DFT results

Ti5IrGa2(100) surface (I4/mmm), 4.5 Å thick; r2SCAN meta-GGA; surface energy γ: 1.8 J m⁻²
Cs2MgI4(100) surface (I4/mmm), 8.7 Å thick; HSE03 (remark: doubtful: it includes the strain energy of another functional's geometry); surface energy γ: 0.1 J m⁻²
TaMo3C2N2(11-20) surface (P-6m2), 7.2 Å thick; vdW-DF-cx (remark: doubtful: it includes the strain energy of another functional's geometry); surface energy γ: 3.5 J m⁻²
Nb2CuSi2(100) surface (Immm), 5.5 Å thick; r2SCAN meta-GGA; surface energy γ: 2.6 J m⁻²